First-principles data

formula  space group  functional  result  measured
ilmenite-type ZnTiO3  R-3  r2SCAN+rVV10  formation energy -2.71 eV/atom  formation enthalpy = -309.1 kcal/mol, or -2.681 eV/atom (298 K)
I2 Lu2 O1 S1  P21/m, No. 11  r2SCAN+D4  volume 28.9 Å³/atom  -
F3 Sn1  Fm-3m, No. 225  hybrid DFT (HSE06)  theoretical least direct gap 4.69 eV  -
B7 Ir4 Y4  P1, No. 1  DFT (r2SCAN)  root-mean-square Fermi velocity 2.56 10⁵ m/s  -